With rev-vdW-DF2, we obtain for the elementary step Al(Me-amd)(CH3)* → Al(CH3)* + Me-amd* on the Al/Sc-terminated Al3Sc (111) facet (Me-amd: N,N'-dimethylacetamidinate) (remark: DFT didn't follow the whole path) a length of the breaking Al-N bond in the transition state of 2.00 angstrom, a ν‡ (magnitude of the imaginary frequency, fixed slab) of 116 1/cm, a Bader charge on the adsorbate in the transition state (net) of -0.58 e and a change in forward activation energy on including zero-point energy of 0.00 eV. With DFT-PBEsol, we obtain for wurtzite AlN with Zn on 4.17% of the cation sites and Ta on 2.08% of the cation sites (stress-free, one quasi-random Al45Zn2TaN48 cell) a static relative permittivity εr normal to c at constant strain of 8.61 and a c-axis static dielectric constant, strain-clamped of 10.39. Calculations on the gas-phase fragmentation of SnBr⁺ to Br⁺ and neutral Sn with ωB97M-V//ωB97X-D3(BJ) (remark: not checked against measurements; an atom's spin-orbit lowering may be too small) yield an energy of dissociation at 0 K of 7.90 eV. Calculations on a defect pair of an iron interstitial defect and a hydrogen interstitial defect in elemental silicon-I (charge +2, spin 3/2, about Cs symmetry, nucleus: Si with 4 Si at 2.36 to 2.41 Å and 1 Fe at 2.77 Å, 2.77 Å from the atom with the most spin, mean of 2 alike) with DFT-HSE06 yield a N↑ − N↓ in the atom's Voronoi cell of -0.006 electrons, a Ns↑ − Ns↓ in the atom's PAW sphere of 0.001 electrons, an atomic p spin population ρp (PAW sphere) of -0.003 electrons and an atomic d spin population ρd (PAW sphere) of 0.002 electrons. Calculations on one He atom in amorphous SiO2 (densified) (at one cell's lowest site, centred 2.76 Å from the nearest atom of the undisturbed glass, closest contact He to O 2.78 Å, at rest) with r2SCAN+rVV10 (remark: the glass is a bond-switching model) yield a guest harm. vib. freq. (highest, glass fixed) of 170 1/cm, a harmonic wavenumber ν̃ of the 2nd highest guest mode in a rigid glass matrix of 130 1/cm and a rigid-host harmonic frequency ω of guest mode 3 (in descending order of frequency) of 100 1/cm. With ωB97M-V/SMD//B3LYP-D4, we obtain for the second transition state in the aqueous cleavage of the Si-Si bond of Si(SiH3)3-SiH3 (a cluster model of silicon) by water (3 further explicit waters, in pure water, direct path with no adduct; at this point: 2 H transfers) a charge of the central Si in Knizia's intrinsic atomic orbital scheme of 0.48 e and an IAO charge on the leaving Si of -0.08 e. With DFT-r2SCAN, we obtain for chromium substituting for hafnium in monoclinic hafnium(IV) oxide (net spin 1 μB at charge +1 and 2 μB at charge 0) (remark: the host also self-traps holes; such energies were too low in their lab check) a vertical valence-band-to-defect transition energy, initial charge +1 of 1.52 eV. With rev-vdW-DF2, we obtain for dissociation of adsorbed AlCl2I into adsorbed AlCl2 and an adsorbed I atom on Al-terminated γ-TiAl(110) (remark: this method puts whole depositions too far uphill) a reaction energy with each species adsorbed separately of 0.04 eV. With scalar-relativistic PBE0, we obtain for the isolated neutral Li–Sb diatomic system (lowest electronic state found, relative to the separate atoms) (remark: not checked against measurements) an interaction energy at a separation of 0.35 Å of 893.4 eV, an interaction energy at a separation of 0.4 Å of 636.9 eV, an interaction energy at a separation of 0.45 Å of 470.2 eV, an interaction energy at a separation of 0.5 Å of 357.5 eV, an interaction energy at a separation of 0.6 Å of 217.1 eV and an interaction energy at a separation of 0.7 Å of 133.9 eV. Calculations on the loss of H⁺ from [Ru(C6H5O2)(H2O)4]²⁺ to form [Ru(C6H4O2)(H2O)4]⁺ in aqueous solution (ligand, in any protonation state: catecholate) with LC-ωPBE-D3(BJ)/SMD//B3LYP-D4 with no outer waters and a literature proton hydration energy (remark: the same calculation in ωB97M-V/SMD missed its lab check; the method's mean absolute error on like measurements is 4.1 log units) yield a pKa value at 25 °C of -0.6. Calculations on the reaction Ta((CH3)3CNH)(NH3)* → Ta((CH3)3CNH)(NH2)* + H* on N-terminated ε-TaN(10-11) with harmonic transition-state theory on rev-vdW-DF2 (remark: this method missed its lab check on barriers; the barrier may be too low, as DFT didn't follow the whole path) yield a lg(k_fwd/s⁻¹) at 200 °C of 8.6, a lg(k_fwd/s⁻¹) at 300 °C of 9.3, a lg(k_fwd/s⁻¹) at 400 °C of 9.7 and a log10 of the backward rate constant in site⁻¹ s⁻¹ at 300 °C and unit coverages of -3.0. With r2SCAN+rVV10+SOC, we obtain for Fe_W–H_ad defect pair in a free-standing trigonal-prismatic (2H) WS2 monolayer (remark: such values missed their lab check) an E(1-/2-) - E_VBM of 2.41 eV, an E_CBM - E(1-/2-) of -0.70 eV and an ε(-1/-2) − E_vac of -3.31 eV. With r2SCAN+rVV10, we obtain for one CH4 molecule in hydrogenated amorphous silicon carbonitride (SiCN:H) with 39% H (modelled as Si36N22C28H54) (at one cell's bottleneck, centred 2.11 Å from the nearest atom of the undisturbed glass, closest contact H to H 1.95 Å, at the transition state) (remark: the glass is a bond-switching model) a 7th highest harmonic frequency of the guest (host atoms fixed) of 1330 1/cm, a 8th highest harmonic frequency of the guest (host atoms fixed) of 1310 1/cm, a 9th highest harmonic frequency of the guest (host atoms fixed) of 1300 1/cm, a 10th highest harmonic frequency of the guest (host atoms fixed) of 330 1/cm, a 11th highest harmonic frequency of the guest (host atoms fixed) of 240 1/cm and a 12th highest harmonic frequency of the guest (host atoms fixed) of 190 1/cm. With HSE06 (relaxed in HSE06), we obtain for interstitial O in amorphous In-Ga oxide (In:Ga = 1:2) (at a site where it rests at charge 0 as a peroxide ion, with O bonded to Ga at 1.88 Å, Ga at 2.12 Å, and O bonded to Ga at 2.00 Å, Ga at 2.01 Å, Fermi level at the conduction band minimum, against ½O2) (remark: a learned potential made the glass; not checked against measurements, and a related check on crystals missed; one site in one model; includes a lasting rearrangement of the glass) an E^f (q = -1) of -0.45 eV and an E^f (q = -2) of -2.01 eV. With dielectric-dependent range-separated hybrid r2SCAN, we obtain for Na_B in free-standing monolayer h-BN a favored charge state with the Fermi energy at the gap centre of 0.00 e, a largest stable q (signed) of 1 e and a minimum stable defect charge q_min of -2 e. With r2SCAN+rVV10, we obtain for the reaction Si-N + HF → Si-F + H-N of one molecule with one Si-N bond in amorphous hydrogenated silicon carbonitride (a-SiCN:H) containing 21 at.% hydrogen (Si46N32C26H28 model) (lowest found in a search over such bonds) (remark: barely checked against measurements; the glass is a bond-switching model; this glass's gap and easiest reactions may be those of defects; probably about 0.2 eV too low, to judge by coupled cluster on molecules) a transition state energy ETS (referenced to the free gas and pristine glass) of -0.27 eV. With RPBE, we obtain for Sb at the Σ9 symmetric tilt grain boundary with [1-10] tilt axis and (221) habit plane in fcc Cu (one solute atom per 0.77 nm²) (remark: the same calculation in r2SCAN missed its lab check) a min E_seg vs. substitutional solute in bulk Cu (E_seg < 0: segregation favored) of -0.29 eV. With DD-RSH-CAM, we obtain for strontium substituting for tin in romarchite (tin(II) oxide) (remark: this method missed its lab check) a stable dopant charge state q (the only one) of 0.00 e. Calculations on an O atom (bonded to H and C, and to Al of the surface) of intact adsorbed iPrOH on clean AlN(10-10) surface (coverage 1.08 per nm²) with PBEsol ΔSCF on r2SCAN+rVV10 geometries (remark: its lab check passed, but had no case like this; at best metastable, as a reacted form is lower) yield an O 1s binding energy (referenced to the vacuum level of the adsorbate-free surface, calibrated to one measured line) of 539.45 eV. Calculations on Sb on Al's site in α-Al2O3 in R-3c (charge +1, spin 1/2, about C3 symmetry, nucleus: O with 4 Al at 1.84 to 2.00 Å, 4.2 Å from the atom with the most spin, mean of 3 alike) with r2SCAN on HSE06 geometries (remark: this charge is never the stable one; the sign means little, as η is near 1) yield a ¹⁷O quadrupolar coupling constant CQ of 2.01 MHz. With ωB97M-V//ωB97X-D3(BJ), we obtain for the reactant complex of the gas-phase ligand exchange Ta(CH3)3Cl2 + BH3 → TaH(CH3)2Cl2 + BH2CH3 (singlet) (remark: not checked against measurements) an enthalpy at 298 K with respect to the infinitely separated reactants of -56.6 kJ mol⁻¹. With DFT-r2SCAN, we obtain for N at the Cu(111)/N-terminated TiN(111) coincidence interface (one solute atom per 0.66 nm², matched at 4:3 surface cells, rotated by 30°, TiN strained by -2.4% and -2.4%) (remark: not checked against measurements; an idealized interface, with no sites tried inside the TiN) a free-surface segregation energy (interstitial, bulk Cu reference, solute on the TiN fracture face, negative = binding) of -1.42 eV. Calculations on sulfur substituting for phosphorus in zincblende gallium monophosphide in F-43m, cubic (charge +1, no free-carrier scattering) with HSE06 (partly with r2SCAN force constants) + T-matrix and Boltzmann transport (remark: the same calculation in r2SCAN missed its lab check on dopants that give free carriers; the defect's scattering is probably a little low) yield a lattice thermal conductivity κL (300 K, 1e17 defects/cm³) of 114 W/(m K), a lattice component of the thermal conductivity at 300 K with 1 × 10¹⁸ defects per cm³ of 113 W/(m K), a lattice thermal conductivity (LTC) with 1 × 10^19 defects/cm^3 at T = 300 K of 110 W/(m K), a lattice contribution to the thermal conductivity at 300 K with 1 × 10²⁰ defects per cm³ of 87.3 W/(m K) and a kL (300 K, defect conc. 1e21 cm⁻³) of 44.4 W/(m K). Calculations on V_O–2H complex near the interface of a-HfO2 on a-In2O3 (0.0 Å into the amorphous HfO2 from interface 1) with DFT-r2SCAN (remark: one site in one model; one charge is only metastable; the glass itself may hold the carrier; the passivant doesn't stay bonded at the defect; a nearby site is lower; a lower state of another sort isn't counted; its depth differs with its charge; the same calculation in HSE06 missed its lab check) yield a defect level (+4/+2) above EV of a-In2O3 of 1.69 eV.